Q: What does GFN1-xTB (tight binding) give for ordered AlP$_{0.5}$As$_{0.5}$ [P3m1] (-2.4% isotropic strain within the (0001) plane)?
A: The elastic strain energy is 12.35 meV/atom and the mean in-plane stress σ$_∥$ (positive = tensile) is -4.003 GPa.

Task: estimate the PBEsol result for Ba2AuO2Cl [R-3m] (+2% biaxial strain in the (11-20) plane).
Answer: elastic strain energy 3.874 meV/atom and mean in-plane stress σ$_∥$ (positive = tensile) 1.222 GPa

Q: What does r2SCAN give for BeZnS$_2$ [P3m1] (under uniaxial strain of -3% in the [1$\bar{1}$00] direction)?
A: The elastic strain energy is 5.989 meV/atom and the uniaxial stress (tension positive) is -3.622 GPa.

Task: estimate the vdW-DF result for thortveitite-type indium germanate [C2/m] (+1% isotropic strain within the (001) plane).
Answer: elastic strain energy 1.251 meV/atom and mean in-plane stress σ$_∥$ (positive = tensile) 1.428 GPa

Task: estimate the r2SCAN-L result for LaHfNbO$_6$ [P$\bar{3}$1c] (+1% isotropic strain within the (0001) plane).
Answer: elastic strain energy 2.189 meV/atom and mean in-plane stress σ$_∥$ (positive = tensile) 2.872 GPa

Q: What does HSE06 give for NiMoO3 [R-3] (-1% biaxial strain in the (0001) plane)?
A: The elastic strain energy is 2.106 meV/atom and the mean in-plane stress σ$_∥$ (positive = tensile) is -3.475 GPa.

Task: estimate the EAM (force field) result for Ti$_2$W$_3$ [R$\bar{3}$m] (+1% isotropic strain within the (0001) plane).
Answer: elastic strain energy 4.152 meV/atom and mean in-plane stress σ$_∥$ (positive = tensile) 3.932 GPa

Q: What does r2SCAN+SOC give for In2GaAlAs3P [Cm] (+2% biaxial strain in the (001) plane)?
A: The elastic strain energy is 7.256 meV/atom and the mean in-plane stress σ$_∥$ (positive = tensile) is 2.297 GPa.

Q: What does PET-OMat-S (machine-learned potential) give for B11 TiAu [P4/nmm] (+1.12% shear strain between [110] and [001])?
A: The elastic strain energy is 0.588 meV/atom and the tangential stress is 0.979 GPa.

Task: estimate the MACE-MPA-0+D3(BJ) (machine-learned potential) result for CsRb$_2$ReO$_4$ [I$\bar{4}$] (+2.4% isotropic strain within the (001) plane).
Answer: elastic strain energy 4.832 meV/atom and mean in-plane stress σ$_∥$ (positive = tensile) 1.426 GPa

Q: What does CHGNet 0.3.0 (machine-learned potential) give for TiTa$_2$Nb$_3$ [P4/mmm] (under uniaxial strain of -1.5% in the [110] direction)?
A: The elastic strain energy is 0.518 meV/atom and the uniaxial stress (tension positive) is -0.551 GPa.

Task: estimate the r2SCAN+D3(BJ) result for HfSn$_2$S$_4$Se$_2$ [Cm] (-1.2% isotropic strain within the (001) plane).
Answer: elastic strain energy 3.339 meV/atom and mean in-plane stress σ$_∥$ (positive = tensile) -1.882 GPa

Q: What does WC give for zinc-blende MgSe [F-43m] (-0.75% biaxial strain in the (110) plane)?
A: The elastic strain energy is 0.673 meV/atom and the mean in-plane stress σ$_∥$ (positive = tensile) is -0.541 GPa.

Task: estimate the GFN1-xTB (tight binding) result for Ge2Si [P-3m1] (-1.5% biaxial strain in the (0001) plane).
Answer: elastic strain energy 5.355 meV/atom and mean in-plane stress σ$_∥$ (positive = tensile) -2.505 GPa

Task: estimate the MACE-MPA-0 (machine-learned potential) result for C40 CrSi2 [P6222] (+4.5% uniaxial strain along [11-20], other dimensions held).
Answer: elastic strain energy 24.68 meV/atom and uniaxial stress (tension positive) 14.00 GPa

Task: estimate the r2SCAN result for ordered Mg$_{0.5}$Zn$_{0.5}$Se [P$\bar{4}$m2] (shear strain of +0.75% between the [100] and [001] directions).
Answer: elastic strain energy 0.133 meV/atom and tangential stress 0.228 GPa

Q: What does LDA give for Na$_2$TlInBr$_4$ [P2/m] (under uniaxial strain of -3% in the [100] direction)?
A: The elastic strain energy is 1.224 meV/atom and the uniaxial stress (tension positive) is -0.436 GPa.

Task: estimate the r2SCAN result for CaZrGeO$_5$ [C2/c] (+0.8% isotropic strain within the (001) plane).
Answer: elastic strain energy 1.107 meV/atom and mean in-plane stress σ$_∥$ (positive = tensile) 1.637 GPa

Q: What does PBEsol give for Mg2GaBiO6 [R3] (-4.5% biaxial strain in the (10-10) plane, other dimensions held)?
A: The elastic strain energy is 54.46 meV/atom and the mean in-plane stress σ$_∥$ (positive = tensile) is -19.37 GPa.

Task: estimate the MACE-MPA-0 (machine-learned potential) result for Na$_2$Pd$_3$O$_4$ [Immm] (under uniaxial strain of +1% in the [001] direction).
Answer: elastic strain energy 0.519 meV/atom and uniaxial stress (tension positive) 1.304 GPa

Q: What does rVV10 give for HfZrS2Te2 [P-3m1] (+1.5% biaxial strain in the (0001) plane, other dimensions held) (remark: doubtful)?
A: The elastic strain energy is 4.609 meV/atom.

Task: estimate the r2SCAN result for CdSnO3 [P21/m] (-2.25% uniaxial strain along [010]).
Answer: elastic strain energy 4.450 meV/atom and uniaxial stress (tension positive) -4.286 GPa

Task: estimate the MACE-MPA-0 (machine-learned potential) result for MnRh$_2$Ga [Fm$\bar{3}$m] (under uniaxial strain of +1.5% in the [001] direction).
Answer: elastic strain energy 1.245 meV/atom and uniaxial stress (tension positive) 1.843 GPa

Task: estimate the MACE-MPA-0 (machine-learned potential) result for Nb$_4$Mo$_3$Pt [Pmmm] (+3% isotropic strain within the (001) plane).
Answer: elastic strain energy 29.42 meV/atom and mean in-plane stress σ$_∥$ (positive = tensile) 8.730 GPa

Task: estimate the Tersoff (force field) result for ordered Ge$_{0.75}$Si$_{0.25}$ [P3m1] (-2% isotropic strain within the (0001) plane).
Answer: elastic strain energy 10.94 meV/atom and mean in-plane stress σ$_∥$ (positive = tensile) -4.107 GPa

Task: estimate the PBEsol result for Cs2MgI2Cl2 [I4/mmm] (-2.25% uniaxial strain along [100], other dimensions held).
Answer: elastic strain energy 2.079 meV/atom and uniaxial stress (tension positive) -0.796 GPa

Task: estimate the LDA result for Sc$_3$CuO$_6$ [P$\bar{1}$] (+3% (010) biaxial strain, out-of-plane dimension fixed).
Answer: elastic strain energy 24.07 meV/atom and mean in-plane stress σ$_∥$ (positive = tensile) 11.55 GPa

Task: estimate the Stillinger-Weber (force field) result for Hg3SeTe2 [I-4m2] (-2.25% uniaxial strain along [100], other dimensions held).
Answer: elastic strain energy 3.438 meV/atom and uniaxial stress (tension positive) -1.537 GPa

Task: estimate the PET-MAD-S 1.6+D3(BJ) (machine-learned potential) result for Fr$_2$AgAsCl$_6$ [Fm$\bar{3}$m] (-1.2% isotropic strain within the (001) plane).
Answer: elastic strain energy 2.105 meV/atom and mean in-plane stress σ$_∥$ (positive = tensile) -1.012 GPa

Q: What does PBEsol give for Mg2CdZnSe4 [P-4m2] (-1% biaxial strain in the (110) plane)?
A: The elastic strain energy is 0.797 meV/atom and the mean in-plane stress σ$_∥$ (positive = tensile) is -0.503 GPa.

Q: What does PBEsol give for Li2Zn2AsP [Cm] (+2.4% uniaxial strain along [100], other dimensions held)?
A: The elastic strain energy is 3.192 meV/atom and the uniaxial stress (tension positive) is 2.689 GPa.

Task: estimate the PET-OMat-S (machine-learned potential) result for MgCeSn [I4/mmm] (+2% isotropic strain within the (100) plane).
Answer: elastic strain energy 5.846 meV/atom and mean in-plane stress σ$_∥$ (positive = tensile) 1.625 GPa